crystal  system  functional  remark  result
gallium zinc oxide (amorphous, 5 Ga per 1 Zn)  Ga atom (bonded to 5 O; 2.84 Å from the defect) at interstitial H (charge +1; as a hydroxyl; nearest metals Ga at 2.4 Å, Ga at 2.4 Å, Ga at 2.8 Å, Ga at 3.0 Å and Ga at 3.1 Å)  DFT (r2SCAN)  such values missed their lab check; a learned potential made the glass  ⁷¹Ga C_Q 21.2 MHz; electric-field-gradient (EFG) asymmetry η 0.13
amorphous InGaZnO_x (In/Ga/Zn molar ratio 3/1/1)  Ga atom (bonded to 5 O; 3.38 Å from the defect) at an O vacancy with one H 2.9 Å away (charge -1; as H on metal; the missing O was bonded to 2 In, 1 Ga and 1 Zn; the metals nearest to the vacant site are Ga at 1.4 Å, In at 2.0 Å, In at 2.2 Å, Zn at 2.4 Å and Ga at 3.2 Å)  HSE06 on r²SCAN geometries  such values missed their lab check; a learned potential made the glass; the structure isn't a minimum in HSE06; it may ionize in a larger cell; metals trap two of the electrons, and in HSE06 such forms are almost never as stable as charge +1  ⁷¹Ga C_Q -10.5 MHz